Simulation summary

Cl$_{2}$ adsorbed on the clean MgO(100) surface, coverage 0.71 per nm², intact
functional: r2SCAN+rVV10
shortest bond length between an Cl atom of the adsorbate and an O atom of the surface: 2.23 angstrom
largest change in Cl-Cl bond length on adsorption: 0.150 angstrom

atomic Cl adsorbed on α-quartz SiO2(10-10) with 7.6 vicinal silanols per nm², coverage 0.76 per nm²
functional: r2SCAN+rVV10
shortest bond length between an Cl atom of the adsorbate and an O atom of the surface: 2.41 angstrom
shortest hydrogen bond donated by surface O-H groups, H···Cl distance: 2.05 angstrom

atomic Cl adsorbed on amorphous Al2O3 with 7.2 OH per nm², coverage 0.90 per nm²
functional: r2SCAN+rVV10
remark: one small patch, and a learned potential made the glass; the surface is metastable, as it has a lower form; a bond of the surface opens
shortest bond length between an Cl atom of the adsorbate and an O atom of the surface: 2.41 angstrom